the aqueous oxidation of the Si-Si bond of SiF3-SiH(SiH3)2 (a cluster model of silicon) by HO2⁻ (3 further explicit waters, etchant at 1 mol/L, multistep oxidation) was studied in ωB97M-V/SMD//B3LYP-D4 (remark: this method missed its lab check; no saddle was found, so a constrained structure stands in for it), where its electronic energy of transition state 1 (silicon–oxygen bond formation) referenced to the infinitely separated reactants equals -42.5 kJ/mol. the cleavage by HF with H3PO4 of the Si–O bond of Si(NH2)2(OH)–OSiH3, a silicon oxynitride cluster, in aqueous medium (3 further explicit waters, etchant at 1 mol/L, its parts already together, associative path) was studied in ωB97M-V/SMD//B3LYP-D4 (remark: this method missed its lab check; no saddle was found, so a constrained structure stands in for it), where its electronic energy of transition state 1 (silicon–fluorine bond formation) referenced to the infinitely separated reactants equals -72.5 kJ/mol. the aqueous cleavage of the Al-O bond of Al(OH)2(H2O)-OSi(OH)3 (a cluster model of a silicate of Al) by oxalic acid (3 further explicit waters, etchant at 1 mol/L, a path on which the metal first binds the new group) was studied in ωB97M-V/SMD//B3LYP-D4 (remark: this method missed its lab check; includes the metal's uptake of water; the metal may hold too few waters; forms with a further bridge, which can be much lower, were left out), where its electronic energy of transition state 1 (aluminum–oxygen bond formation) referenced to the infinitely separated reactants equals -84.1 kJ/mol. solution-phase oxidation of the Si-Si linkage of SiF3-Si(GeH3)3 (a molecular cluster representing SiGe) by HO2⁻ in water (3 further explicit waters, etchant at 1 mol/L, multistep oxidation) was studied in ωB97M-V/SMD//B3LYP-D4 (remark: this method missed its lab check; no saddle was found, so a constrained structure stands in for it), where its electronic energy of transition state 1 (silicon–oxygen bond formation) referenced to the infinitely separated reactants equals -29.6 kJ/mol. Within ωB97M-V/SMD//B3LYP-D4, the reaction of InCl2(H2O)–OIn(OH)2(H2O) (model compound for In2O3) with HF and the H3O⁺ ion that cleaves the In–O linkage in water (3 further explicit waters, etchant at 1 mol/L, its parts already together, a path on which the metal first binds the new group) (remark: this method missed its lab check; includes the metal's uptake of water; the metal may hold too few waters; forms with a further bridge, which can be much lower, were left out) is found to have an electronic energy of transition state 1 (indium–fluorine bond formation) referenced to the infinitely separated reactants of -185.8 kJ/mol, an electronic energy ΔE of the intact-bond intermediate with a new non-aqua ligand on the metal, measured from the isolated reactants of -220.2 kJ/mol, a ΔE_elec of the In–O bond-breaking transition state TS2 vs. separated reactants of -174.8 kJ/mol and an electronic energy change from the isolated reactants to the product complex of -193.0 kJ/mol. the aqueous cleavage of the Si-Si bond of Si(SiH3)F2-SiH3 (a cluster model of silicon) by OH⁻ (no further explicit waters, etchant at 1 mol/L, associative path) was studied in ωB97M-V/SMD//B3LYP-D4 (remark: this method missed its lab check; no saddle was found, so a constrained structure stands in for it; with so few waters the separated reactants lie too high, so the etchant seems too reactive), where its electronic energy of transition state 1 (silicon–oxygen bond formation) referenced to the infinitely separated reactants equals -10.4 kJ/mol. Within ωB97M-V/SMD//B3LYP-D4, the aqueous cleavage of the Si-N bond of SiF3-NHSi(NH2)3 (a cluster model of silicon nitride) by water (3 further explicit waters, in pure water, associative path) (remark: this method missed its lab check; the vibrations don't confirm a saddle) is found to have an electronic energy of transition state 1 (silicon–oxygen bond formation) referenced to the infinitely separated reactants of -26.2 kJ/mol.